DFT results

r2SCAN meta-GGA run on ScZrTiAl in P4/nmm finished: formation energy = -0.23 eV/atom